Task: estimate the GGA-PBE result for HfZrTi2Si4 in No. 2 (superlattice period 2 + 2) (remark: doubtful: it includes the strain energy of another functional's geometry).
Answer: formation energy -0.8 eV atom⁻¹

Q: What does r2SCAN meta-GGA give for TaNbN2 in Pmm2?
A: The formation energy is -1.4 eV atom⁻¹.

Q: What does GGA-PBE give for HfVO4 in No. 113 (superlattice period 2 + 2) (remark: doubtful: it includes the strain energy of another functional's geometry)?
A: The formation energy is -2.9 eV atom⁻¹.

Q: What does DFT-LDA give for a sheet of ScSbTe3?
A: The formation energy is -0.6 eV atom⁻¹.

Task: estimate the r2SCAN+D3(BJ) result for a two-dimensional structure of SnSTe.
Answer: formation energy -0.2 eV atom⁻¹

Task: estimate the GGA-PBEsol result for Cs2MgCdBr6 in No. 187 (superlattice period 2 + 2).
Answer: formation energy -1.6 eV atom⁻¹

Q: What does r2SCAN meta-GGA give for Na2Mg2SbAs in No. 51 (superlattice period 1 + 1) (remark: doubtful: it includes the strain energy of another functional's geometry)?
A: The formation energy is -0.7 eV atom⁻¹.

Task: estimate the GGA-PBEsol result for Cu4CoNiSn2 in No. 12 (superlattice period 2 + 2) (remark: doubtful: it includes the strain energy of another functional's geometry).
Answer: formation energy 0.0 eV atom⁻¹

Q: What does RPBE give for ZrTi2VSi4 in No. 47?
A: The formation energy is -0.4 eV atom⁻¹.

Q: What does MS2 give for Hf4CN3 in No. 12 (remark: doubtful: it includes the strain energy of another functional's geometry)?
A: The formation energy is -1.7 eV atom⁻¹.

Q: What does optB86b-vdW give for PdRuCo8 in No. 13 (superlattice period 2 + 2) (remark: doubtful: it includes the strain energy of another functional's geometry)?
A: The formation energy is 0.1 eV atom⁻¹.

Task: estimate the PBE+D3(BJ) result for AuAgInSn in P2/m (2 + 2 superlattice) (remark: doubtful: it includes the strain energy of another functional's geometry).
Answer: formation energy -0.1 eV atom⁻¹

Task: estimate the r2SCAN meta-GGA result for LaYH2O4 in P-1 (2 + 2 superlattice).
Answer: formation energy -2.9 eV atom⁻¹

Q: What does GGA-PBE give for Au3CuSn2Sb2 in No. 3 (superlattice period 2 + 2)?
A: The formation energy is -0.1 eV atom⁻¹.

Q: What does PET-OMat-S (machine-learned potential) give for LaAg2 in P6/mmm?
A: The formation energy is -0.3 eV atom⁻¹.

Q: What does GGA-PBEsol give for SnGeSi4 in No. 51 (superlattice period 2 + 2)?
A: The formation energy is 0.1 eV atom⁻¹.

Q: What does GGA-PBEsol give for Hf3Zr3C2N2 in No. 146 (superlattice period 2 + 2)?
A: The formation energy is -1.2 eV atom⁻¹.

Q: What does MACE-MPA-0 (machine-learned potential) give for Zr2CSe MAX phase in P63/mmc?
A: The formation energy is -1.2 eV atom⁻¹.

Task: estimate the revPBE result for B4AsPSb2 in No. 160 (superlattice period 1 + 1) (remark: doubtful: it includes the strain energy of another functional's geometry).
Answer: formation energy 0.2 eV atom⁻¹

Task: estimate the PET-OMat-S+D3(BJ) (machine-learned potential) result for AlBNAs in No. 187.
Answer: formation energy -0.2 eV atom⁻¹

Q: What does GGA-PBEsol give for SnGeSi2O8 in No. 6 (superlattice period 1 + 1)?
A: The formation energy is -2.2 eV atom⁻¹.

Task: estimate the MACE-MPA-0 (machine-learned potential) result for Ir4Pd3Au3 in No. 59 (superlattice period 2 + 2).
Answer: formation energy 0.3 eV atom⁻¹

Task: estimate the PET-OMat-S (machine-learned potential) result for Rb2Li2SeS in No. 25 (superlattice period 3 + 3).
Answer: formation energy -1.2 eV atom⁻¹

Task: estimate the GGA-PBE result for LaPtSi in No. 109.
Answer: formation energy -1.2 eV atom⁻¹

Q: What does RPBE give for Fe2SeTe in No. 187 (remark: doubtful: it includes the strain energy of another functional's geometry)?
A: The formation energy is 0.1 eV atom⁻¹.

Task: estimate the MACE-MPA-0 (machine-learned potential) result for SrPbBiTaO6 in No. 38 (superlattice period 2 + 2).
Answer: formation energy -2.2 eV atom⁻¹

Task: estimate the MACE-MPA-0 (machine-learned potential) result for TiPd2NiSi4 in No. 6.
Answer: formation energy -0.5 eV atom⁻¹

Task: estimate the DFT-LDA result for CuAgAl2Se4 in No. 82 (superlattice period 1 + 1) (remark: doubtful: it includes the strain energy of another functional's geometry).
Answer: formation energy -0.6 eV atom⁻¹

Task: estimate the DFT-LDA result for Ga2NP in No. 156 (remark: doubtful: it includes the strain energy of another functional's geometry).
Answer: formation energy -0.4 eV atom⁻¹

Q: What does GGA-PBE give for Ga4AsPSb2 in No. 115 (superlattice period 2 + 2)?
A: The formation energy is -0.2 eV atom⁻¹.

Task: estimate the PBEsol+SOC result for NbPbSi2C2Sn2 in No. 6 (superlattice period 1 + 1) (remark: doubtful: it includes the strain energy of another functional's geometry).
Answer: formation energy 0.3 eV atom⁻¹

Task: estimate the GGA-PBEsol result for AlGaSb2 in No. 156.
Answer: formation energy -0.1 eV atom⁻¹